DFT results

1. LaPd3P2 in C2/m: DFT (r2SCAN) electrons per atom (filled shells, La 5d) 2.1, band centre from the Fermi level (filled shells, La 5d) -3.13 eV, electrons per atom (filled shells, La 4f) 0.2, band centre from the Fermi level (filled shells, La 4f) -2.23 eV, electrons per atom (filled shells, Pd 4d) 9.2, band centre from the Fermi level (filled shells, Pd 4d) -3.53 eV